Simulation summary

nonpolar o-phase (Pbcn) HfO2 (011) film with 12 layers of metal ions and vacuum on both sides, indices based on a 4.9 × 5.7 × 5.2 Å unit cell, bare surfaces by r2SCAN+rVV10 (remark: this method missed its lab check) -> Δd_1,2/d_bulk (cation layers counted from the surface, average of both surfaces) -19.3 %, Δd_2,3/d_bulk (cation layers counted from the surface, average of both surfaces) 1.4 %, Δd_3,4/d_bulk (cation layers counted from the surface, average of both surfaces) 3.9 %, Δd_4,5/d_bulk (cation layers counted from the surface, average of both surfaces) -2.1 %, Δd_5,6/d_bulk (cation layers counted from the surface, average of both surfaces) -0.8 %, Δd_6,7/d_bulk (cation layers counted from the surface, average of both surfaces) 1.3 %
nonpolar o-phase (Pbcn) ZrO2 (111) film with 5 layers of metal ions and vacuum on both sides, top and bottom surfaces each with 4 H2O added per 48 Å², Miller indices of the 5.0 × 5.6 × 5.2 Å cell by r2SCAN+rVV10 (remark: not checked against measurements; the Pbcn crystal isn't quite a minimum) -> Δd_1,2/d_bulk (cation layers counted from the surface, average of both surfaces) 0.7 %, Δd_2,3/d_bulk (cation layers counted from the surface, average of both surfaces) 0.7 %
substrate-free Hf0.5Zr0.5O2 film with a thickness of 4 cation layers, cut parallel to the (100) plane of the polar Pca21 crystal, polar c axis, layer-by-layer Hf/Zr ordering, no adsorbates by r2SCAN+rVV10 (remark: this method missed its lab check; it may have no barrier to the lower form; only metastable) -> Δd_1,2/d_bulk (cation layers counted from the positive-polarization face) 1.4 %, Δd_2,3/d_bulk (cation layers counted from the positive-polarization face) 1.8 %, Δd_3,4/d_bulk (cation layers counted from the positive-polarization face) 2.0 %